Simulation summary

Q: What does r²SCAN give for GeNi3Si5 in P3m1, no. 156?
A: The density is 5.35 g/cm³, the energy above competing phases is 45 meV/atom, the cohesive energy is 4.87 eV/atom and the states at Fermi level is 0.27 per eV per atom.

Q: What does r²SCAN give for LiMgO6ScTe in R3, no. 146?
A: The density is 4.61 g/cm³, the energy above competing phases is 13 meV/atom and the cohesive energy is 5.08 eV/atom.

Q: What does HSE06+D3 give for Ag2WS4 in I-42m?
A: The volume is 23 Å³/atom.

Task: estimate the r²SCAN+rVV10 result for Cl3SbY in P-3, no. 147.
Answer: density 3.31 g/cm³, energy above competing phases 46 meV/atom and cohesive energy 4.31 eV/atom